| crystal | space group | system | theory | theoretical width of the largest electronic gap close to EF [eV] | theoretical E_gap (HOMO-LUMO) [eV] |
|---|---|---|---|---|---|
| monoclinic CaWO4 (calcium tungstate) | C2/c | neutral oxygen monovacancy (VO), supercell size: 24 atoms | PBEsol | 2.441 | 1.271 |
| monoclinic Cd4ZnSe4Te | Cm | - | TPSS | 0.623 | 0.623 |
| orthorhombic AgBiSnS4 | Imma | - | DD-r²SCANH | 0.961 | 0.961 |
| trigonal Na3InCl6 | P-31c | neutral sodium monovacancy (VNa) (site 2 of 2), supercell size: 40 atoms | r²SCAN+D3(BJ) | 4.498 | 0.000 |